Calculated properties

Q: What does HSE06 give for interstitial H near the interface of monoclinic ZrO2(001) on amorphous SiO2 (4.7 Å into the monoclinic ZrO2 from interface 1, bonded to 1 O at charge +1, bonded to 3 Zr at charge -1) (remark: one site in one model; a metastable level; the H stays a proton, with its electrons on the stack's own atoms; this method missed its lab check)?
A: The thermodynamic transition level ε(+1/0) referenced to the valence band maximum of monoclinic ZrO$_2$ is 4.93 eV, the thermodynamic transition level (+1/0) below the monoclinic ZrO$_2$ CBM is 0.28 eV, the +1/0 trap level above the valence band edge of amorphous SiO$_2$ is 5.48 eV, the E$_{CBM}$(a-SiO$_2$) − ε(+1/0) is 1.99 eV, the thermodynamic transition level ε(0/-1) referenced to the valence band maximum of monoclinic ZrO$_2$ is 3.03 eV and the thermodynamic transition level (0/-1) below the monoclinic ZrO$_2$ CBM is 2.18 eV.